transition-state theory on r²SCAN+rVV10 run on bare Ru(0001) slab, reaction [C2H3O2]* + Ru(chd)(CO)3 → [C2H3O2]Ru(chd)(CO)2* + CO (Ru(chd)(CO)3 = tricarbonyl(1,3-cyclohexadiene)ruthenium) at a full inhibitor layer of acetic acid (bound by AcOH → C2H3O2* + ½ H2; 7.6 per nm²), less one molecule per cell,, 10 Pa gas pressure, 1.57 nm² cell (remark: not checked against measurements; from a constrained structure, not a true saddle; with estimated vibrations) finished: log10 of the prefactor of the reaction from the adsorbed state in s⁻¹ (250 °C) = 10.2, log10 of the rate constant of the reaction from the adsorbed state in s⁻¹ (250 °C) = -11.5